HISS predicts that V_O near the a-Al2O3/a-InGa3Zn2O8 interface (interface 1, depth 2.6 Å into a-InGa3Zn2O8, CN(Ga) = 1, CN(Zn) = 2) (remark: one site in one model; shallow levels aren't counted; includes a wider rearrangement of the stack; a lower structure may be missing) has a stable charge with the Fermi level at the VBM of amorphous InGa3Zn2O8 of 2 e and a stable charge with the Fermi level at the CBM of amorphous InGa3Zn2O8 of 0.00 e.